First-principles data

Crystal & Functional & Remark & VBO (film relative to the substrate) [eV] & CBO (film relative to the substrate) [eV] \\
\hline
Fm-3m CaS(100) on P4/nmm Bi2OS2(001) & r²SCAN+rVV10 with HSE06 band edges & - & -0.497 & 1.96 \\
c-BN(100)/barium magnesium tungstate (100) interface & r²SCAN+rVV10 with HSE06 band edges & - & 2.05 & 3.55 \\
tin monoxide (001)/Ta$_3$I$_7$(001) interface & r²SCAN+rVV10 with HSE06 band edges & - & 0.587 & -0.413 \\
magnesium fluoride (100)/scandium phosphate (110) interface, lattice match 2 & r²SCAN+rVV10 with HSE06 band edges & - & -1.73 & 1.19 \\
Fm-3m KF(100) on Fd-3m Si(100) & r²SCAN+rVV10 with HSE06 band edges & - & -6.45 & 0.839 \\
Fm-3m MgS(100) on Pca21 ZrO2(100) & r²SCAN+rVV10 with HSE06 band edges & - & 1.82 & 0.156 \\
P63mc CdS(10-10) on R-3m RbLuS2(10-14), fit 3 & r²SCAN+rVV10 with HSE06 band edges & - & -0.439 & -1.48 \\
lithium fluoride (100)/ilmenite-type calcium stannate (10-14) interface & r²SCAN+rVV10 with HSE06 band edges & - & -2.55 & 4.49 \\
potassium nitrate (11-20)/MgAl$_2$Se$_4$(0001) interface & r²SCAN+rVV10 with HSE06 band edges & - & -2.28 & 0.819 \\
beryllium oxide (10-10)/iron monosilicide (100) interface & r²SCAN+rVV10 with HSE06 band edges & - & -3.73 & 4.41 \\
cesium fluoride (100)/cubic cadmium sulfide (100) interface & r²SCAN+rVV10 with HSE06 band edges & - & -2.56 & 2.67 \\
molybdenum trioxide (100)/gallium arsenide (110) interface & r²SCAN+rVV10 with HSE06 band edges & - & -3.15 & -1.26 \\
sodium iodide (100)/boron phosphide (100) interface & r²SCAN+rVV10 with HSE06 band edges & - & -0.735 & 1.78 \\
6H SiC(0001)B on Imma Zn2SnO4(101) [spinel (111)] & r²SCAN+rVV10 with HSE06 band edges & - & 2.31 & 2.41 \\
I4/mmm Ba4Sb2O(001) on R-3m NaN3(01-12) & r²SCAN+rVV10 with HSE06 band edges & - & 2.30 & -1.98 \\
cobalt(II,III) oxide (100)/monoclinic alumina(100) interface & r²SCAN+rVV10 with HSE06 band edges & - & 1.02 & -2.41 \\
potassium chloride (100)/silver gallium telluride (110) interface, lattice match 2 & r²SCAN+rVV10 with HSE06 band edges & - & -2.93 & 2.60 \\
P63mc ZnO(11-20) on Pmc21 AlInN2(100) [wurtzite (11-20)], fit 3 & r²SCAN+rVV10 with HSE06 band edges & - & -0.757 & -0.751 \\
Pmmn CrSBr(001) on P42/mnm TiO2(101) & r²SCAN+rVV10 with HSE06 band edges & - & -0.115 & -1.76 \\
rubidium chloride (110)/RbTmO$_2$(0001) interface & r²SCAN+rVV10 with HSE06 band edges & 4f levels left out & -4.54 & -3.36 \\
sodium fluoride (100)/magnesium sulfide (100) interface & r²SCAN+rVV10 with HSE06 band edges & - & -4.54 & 0.457 \\
aluminum phosphate (0001)/molybdenum diselenide (0001) interface & r²SCAN+rVV10 with HSE06 band edges & - & -3.18 & 3.26 \\
magnesium bromide (0001)/strontium nitride iodide (10-14) interface, lattice match 2 & r²SCAN+rVV10 with HSE06 band edges & - & -4.08 & -1.42 \\
sodium bromide (100)/6H silicon carbide (10-10) interface & r²SCAN+rVV10 with HSE06 band edges & - & -1.47 & 0.949 \\
magnesium bromide (0001)/tin disulfide (0001) interface & r²SCAN+rVV10 with HSE06 band edges & - & -0.477 & 2.70 \\
calcium metaantimonate (10-12)/tantalum(V) nitride (110) interface & r²SCAN+rVV10 with HSE06 band edges & - & -2.30 & 0.267 \\
tungsten trioxide (001)/thallium fluoride (100) interface & r²SCAN+rVV10 with HSE06 band edges & - & -1.96 & -3.80 \\
yttrium nitride (100)/thorium(IV) nitride (01-15) interface & r²SCAN+rVV10 with HSE06 band edges & - & -0.211 & -1.38 \\
gallium antimonide (110)/ruthenium diantimonide (010) interface & r²SCAN+rVV10 with HSE06 band edges & - & 0.563 & 0.656 \\
aluminum nitride (11-20)/Sr$_2$Sn(100) interface & r²SCAN+rVV10 with HSE06 band edges & - & -3.33 & 1.78 \\
Fm-3m NaBr(100) on P-62m SrP(10-10) & r²SCAN+rVV10 with HSE06 band edges & - & -4.17 & 0.0362 \\
zinc oxide (0001)A/Ag$_2$GeS$_3$(010) interface & r²SCAN+rVV10 with HSE06 band edges & - & -1.47 & -0.571 \\